compound & space group & case & method & remark & result \\
\hline
cubic CdSc2S4 & Fd-3m & - & SCAN & - & hole effective mass (harmonic mean over directions) 0.476 m₀ \\
monoclinic In5GaAl2As6Sb2 & Pm & - & PBEsol & - & calculated bandgap energy 0.00 eV \\
AlGaMgS4 & - & sheet & WC & doubtful: it includes the strain energy of another functional's geometry & ΔEf -0.88 eV per atom \\
tetragonal NbOF2 & P4/mmm & - & PBEsol & - & density 3.852 g/cm³; average nearest-neighbour interatomic distance 1.975 Å; a-axis lattice constant 4.061 Å; lattice parameter c 3.839 Å; ⟨dNN⟩ (O site, 2-fold coordination) 1.920 Å \\